r2SCAN meta-GGA predicts that Y12Zn6Sn in Im-3 has a formation energy of -0.30 eV/atom.

r²SCAN+rVV10 gives SbSe2 in R-3m, #166 a formation energy of -0.18 eV/atom.

r²SCAN+rVV10 gives RbAgBiBr6 in C2 a formation energy of -0.88 eV/atom.

r2SCAN meta-GGA predicts that Pd4Zn4Zr3 in Immm, #71 has a formation energy of -0.53 eV/atom.

r2SCAN meta-GGA predicts that AsMgPd4Pt in P4/mmm, #123 has a formation energy of -0.54 eV/atom.

r2SCAN meta-GGA gives Li4O5Re in P-1, #2 a formation energy of -2.09 eV/atom.

r2SCAN meta-GGA gives AgSr6Zn5 in Cmmm, #65 a formation energy of -0.17 eV/atom.

r²SCAN+rVV10 gives Bi2Se3TeY6 in C2/m, #12 a formation energy of -1.65 eV/atom.

r²SCAN+rVV10 gives CdCl5CsSn in C2/c, #15 a formation energy of -1.53 eV/atom.

r2SCAN meta-GGA predicts that Sc2Mg3Cu4 in P-3m1 has a formation energy of -0.14 eV/atom.

r²SCAN+U predicts that CaCo2O4 in I4_1/a, #88 has a formation energy of -1.78 eV/atom.

r2SCAN meta-GGA predicts that CuPd6Sc in Fm-3m, #225 has a formation energy of -0.43 eV/atom.

r2SCAN meta-GGA gives Sr2AgAu4Sn3 in P-4m2 a formation energy of -0.56 eV/atom.

r²SCAN+rVV10 gives Ba6I2SeTe3 in C2/m, #12 a formation energy of -2.00 eV/atom.

r2SCAN meta-GGA gives Ca3HfNa2O6 in C2/m, #12 a formation energy of -3.00 eV/atom.

r2SCAN meta-GGA gives SiTi in Cmcm, #63 a formation energy of -0.79 eV/atom. In the lab, SiTi (orthorhombic, Pnma) shows a formation enthalpy of -39.2 kcal/mol.

r²SCAN+U gives Cl8NaNp2 in C2/m, #12 a formation energy of -2.18 eV/atom.

r2SCAN meta-GGA gives Ag7Mg2Sb2Zn in Cmmm, #65 a formation energy of -0.06 eV/atom.

r2SCAN meta-GGA predicts that V2CrRh9 in P4/mmm has a formation energy of -0.32 eV/atom.

r2SCAN meta-GGA gives Zr2Rh5InB2 in P4/mbm a formation energy of -0.81 eV/atom.

r2SCAN meta-GGA gives AgAl2InSc4 in R-3m, #166 a formation energy of -0.42 eV/atom.

r²SCAN+rVV10 predicts that C9H7NaO7 in P-1, #2 has a formation energy of -0.76 eV/atom.

r²SCAN+U predicts that InPuSn2Br8 in P-1 has a formation energy of -1.17 eV/atom.

r2SCAN meta-GGA predicts that Al5La2Ni3 in Cmc2_1, #36 has a formation energy of -0.48 eV/atom.

r²SCAN+U gives AsCrO6Ti in P-31c, #163 a formation energy of -2.24 eV/atom.

r2SCAN meta-GGA predicts that CuAl2-type FeGe2 has a formation energy of 0.10 eV/atom.

r2SCAN meta-GGA gives GeMg4Si in P4/mmm, #123 a formation energy of -0.28 eV/atom.

r2SCAN meta-GGA predicts that Sc2TaRu5B2 in P4/mbm has a formation energy of -0.64 eV/atom.

r2SCAN meta-GGA predicts that IrPd2Pt in P4mm, #99 has a formation energy of 0.06 eV/atom.

r2SCAN meta-GGA gives Ba2BiV3O11 in P21/c a formation energy of -2.73 eV/atom.

r2SCAN meta-GGA gives Mg2Pt3Sb in R-3m, #166 a formation energy of -0.59 eV/atom.

r2SCAN meta-GGA predicts that Ca3Ag3Ga in C2/m has a formation energy of -0.34 eV/atom.